## reaction Ru(Me-amd)2(CO)2* → Ru(Me-amd)(CO)2* + Me-amd* on Ru(0001) precovered with 15.7 Zn per nm², 1.59 nm² cell, Me-amd: N,N'-dimethylacetamidinate
RPBE//rev-vdW-DF2 results
remark: DFT didn't follow the whole path
transition-state level on the energy profile, with the gas-phase reactant as zero: 1.84 eV

## the reaction HCOOH* → CHOH* + O* on Mo(110) precovered with 3.6 PF3 per nm², 1.12 nm² cell
rev-vdW-DF2 results
remark: this method missed its lab check on clean surfaces' barriers; any barrier to entering the layer is left out
transition-state level on the energy profile, with the gas-phase reactant as zero: -1.47 eV

## reaction HCOOH* → HCO* + OH* on Rh(111) precovered with 1.9 (EtCp) per nm², slab cell with a surface area of 1.57 nm²
RPBE//rev-vdW-DF2 results
remark: any barrier to entering the layer is left out
transition-state level on the energy profile, with the gas-phase reactant as zero: 0.55 eV

## surface step Ni(PF<sub>3</sub>)<sub>4</sub>(ads) → Ni(PF<sub>3</sub>)<sub>3</sub>(ads) + PF<sub>3</sub>(ads) on Ni/Si-terminated NiSi(111) with a preadsorbed Cl coverage of 5.2 nm⁻², slab cell with a surface area of 1.54 nm²
RPBE//rev-vdW-DF2 results
remark: the barrier may be too high, as the path starts above the reactants' lowest state; the layer rearranges into a higher form than its reference, and a lower one may exist; the search may have missed a lower arrangement of the layer
transition-state level on the energy profile, with the gas-phase reactant as zero: 2.00 eV

## the reaction SiH2Cl2* → SiHCl2* + H* on Si-terminated Mo3Si(110) precovered with 14.8 F per nm², 1.35 nm² cell
rev-vdW-DF2 results
remark: this method missed its lab check on clean surfaces' barriers; the layer has a lower arrangement that the search missed; the surface itself rearranges; counts from the reactant's rearranged layer; may include a further rebuilding of the surface
transition-state level on the energy profile, with the gas-phase reactant as zero: 1.15 eV

## the reaction Cu(P(CH3)3)(Cp)* → Cu(cyclo[CCHCHCHCH])(P(CH3)3)* + H* on Al-terminated θ-CuAl2(001) precovered with 21.9 Cu per nm², 1.83 nm² cell
RPBE//rev-vdW-DF2 results
remark: the layer has a lower arrangement that the search missed; the surface itself rearranges; the layer is metastable
transition-state level on the energy profile, with the gas-phase reactant as zero: 0.74 eV
transition-state energy relative to that on the clean surface, both referenced to the gas phase: 0.22 eV

## reaction Ir(C2H4)2(Cp)* → Ir(C2H4)2* + (Cp)* on Ir(111) precovered with 5.6 CO per nm², slab cell with a surface area of 1.61 nm²
rev-vdW-DF2 results
remark: this method missed its lab check on clean surfaces' barriers; any barrier to entering the layer is left out; DFT didn't follow the whole path
transition-state level on the energy profile, with the gas-phase reactant as zero: -0.18 eV

## Si<sub>2</sub>H<sub>6</sub>* → 2 SiH<sub>3</sub>* at the Si-terminated tetragonal MoSi<sub>2</sub>(112) surface covered beforehand by 6.5 Br per square nanometre, slab cell with a surface area of 1.24 nm²
RPBE//rev-vdW-DF2 results
remark: the layer has a lower arrangement that the search missed; the surface itself rearranges; DFT didn't follow the whole path
transition-state level on the energy profile, with the gas-phase reactant as zero: 3.06 eV
transition-state energy relative to that on the clean surface, both referenced to the gas phase: 2.12 eV

## surface reaction SiH<sub>2</sub>I<sub>2</sub>(ads) → SiH<sub>2</sub>I(ads) + I(ads) on Co/Si-terminated CoSi(100) initially covered with CH<sub>2</sub>CHCH<sub>2</sub> at 3.4 per nm², slab cell with a surface area of 1.17 nm²
r2SCAN+rVV10//rev-vdW-DF2 results
remark: the same calculation in rev-vdW-DF2 missed its lab check on clean surfaces' barriers; the barrier may be too high, as the path starts above the reactants' lowest state; the layer rearranges into a higher form than its reference, and a lower one may exist; the slab's lower magnetic state isn't used
transition-state level on the energy profile, with the gas-phase reactant as zero: -1.11 eV
transition-state energy relative to that on the clean surface, both referenced to the gas phase: 1.48 eV

## C<sub>2</sub>H<sub>6</sub>(a) → C<sub>2</sub>H<sub>5</sub>(a) + H(a) on the Si-terminated (110) face of Mo<sub>5</sub>Si<sub>3</sub>
RPBE//rev-vdW-DF2 results
remark: the barrier may be too low, as DFT didn't follow the whole path
transition-state level on the energy profile, with the gas-phase reactant as zero: 1.48 eV

## SiH<sub>4</sub>* → SiH<sub>3</sub>* + H* on Si-terminated PtSi(011) (b < a < c) with 17.7 Pt nm⁻² preadsorbed, slab cell with a surface area of 1.58 nm²
rev-vdW-DF2 results
remark: this method missed its lab check on clean surfaces' barriers; the saddle has no imaginary mode on a rigid slab
transition-state level on the energy profile, with the gas-phase reactant as zero: -0.18 eV

## Si<sub>3</sub>H<sub>8</sub>* scission to SiH<sub>3</sub>SiH<sub>2</sub>SiH<sub>2</sub>* + H* over Ni-terminated δ-phase Ni<sub>2</sub>Si (100) (lattice axes b < a < c) carrying 2.9 preadsorbed PF<sub>3</sub> per nm², slab cell with a surface area of 1.05 nm²
rev-vdW-DF2 results
remark: this method missed its lab check on clean surfaces' barriers; the layer rearranges into a higher form than its reference, and a lower one may exist
transition-state level on the energy profile, with the gas-phase reactant as zero: -3.00 eV
transition-state energy relative to that on the clean surface, both referenced to the gas phase: 0.47 eV

## reaction Ti(N(CH3)2)4* → Ti(CH3NCH2)(N(CH3)2)3* + H* on Si-terminated C54-TiSi2(111) precovered with 7.7 CH3 per nm², slab cell with a surface area of 1.82 nm²
RPBE//rev-vdW-DF2 results
remark: the surface itself rearranges
transition-state level on the energy profile, with the gas-phase reactant as zero: 2.54 eV